Compound  System  Theory  Remark  Ground-state QTAIM charge of Hf [e]  net Bader charge of the core-ionized hafnium atom, core-hole charge included [e]
pristine monoclinic HfO2(001)  surface Hf atom (bonded to 4 O, and to Cl of the adsorbate; 0.9 Å below the adsorbate-free surface's top heavy atom) beside reacted SiMe3Cl (split into C3H9Si (on O) and Cl (on Hf)), coverage 0.95 per nm²  r²SCAN on r²SCAN+rVV10 geometries  the surface is metastable, as it has a lower form; other products may be lower  2.51  2.63